Simulation summary

| crystal | symmetry | system | functional | theoretical band gap [eV] |
|---|---|---|---|---|
| MnOF2 | P21/c | (010) surface, 12.3 Å film | HSE06 | 1.18 |